Calculated properties

With r2SCAN meta-GGA, we obtain for SnPd₅Mg₂Si₂ (P4/mbm) a density of states at the Fermi level with spin-orbit coupling of 0.30 per eV per atom.
Calculations on Mn₃Co₃Cu₂O₁₆ (Cm) with HSE06 hybrid DFT yield a calculated band-gap energy of 1.43 eV.